Computed values

Q: What does r2SCAN give for HfMo2O6 (R32)?
A: The density is 6.64 g/cc, the E_compound − E_competing phases is 318 meV per atom, the cohesive energy of the solid is 6.21 eV per atom and the D(E_F) is 0.21 per eV per atom.

Q: What does AFQMC on cohesion (against r²SCAN) give for hexagonal ZnZrN₂ (P6₃mc)?
A: The auxiliary-field quantum Monte Carlo correction to the cohesive energy is 0.12 eV per atom.

Q: What does r2SCAN give for tetragonal Sc₃Nb₂Fe₈Zn₂ (I-4)?
A: The largest local moment is 2.47 μB, the J_s is 0.72 T and the absolute value of the spin polarization at E_F is 24 %.

Task: estimate the r²SCAN+rVV10 result for triclinic HfSnWSe₆ (P1).
Answer: atomic volume 24.8 Å3/atom

Task: estimate the r2SCAN result for orthorhombic Sc₂TiMn₃Si₃(102) surface (Amm2).
Answer: surface energy γ 1.67 J m-2

Q: What does r2SCAN give for Ti5Cr4 (P-3m1)?
A: The compression modulus is 98 GPa.

Task: estimate the r²SCAN+rVV10 result for trigonal Cu₂ReCl₆(0001) surface (P-31c).
Answer: surface energy γ 0.14 J m-2

Q: What does r²SCAN+rVV10 give for tetragonal WFeBi₂ (P4/nmm)?
A: The atomic volume is 23.2 Å3/atom.